Simulation summary

Calculations on the gas-phase ligand exchange via proton transfer RuCl4 + HN(CH3)2 → Ru(N(CH3)2)Cl3 + HCl with ωB97X-D3(BJ) (remark: a ground state's spin is unsure) yield a length of the reacting Ru–Cl bond in the first reactant of 2.16 Å, a MBO of the reacting Ru–Cl bond in reactant 1 of 1.10 and a q_Hirshfeld(Ru) in the first reactant of 0.51 e.

With ωB97X-V, we obtain for the pre-reaction complex of the gas-phase oxidative addition Ru(CO)3 + SiHCl3 → RuH(SiCl3)(CO)3 (singlet spin state) a r(Ru-Cl) for the shorter additional inter-reactant bond of 2.56 Å, a Mayer bond order of the shorter additional Ru-Cl bond between the two reactants of 0.29, a Ru–Cl bond length for the longer additional bond between the two reactants of 2.94 Å, a Ru-Cl Mayer bond index for the longer of the additional bonds between the reactant fragments of 0.13 and a Σq_Hirshfeld (atoms of reactant 1) of -0.19 e.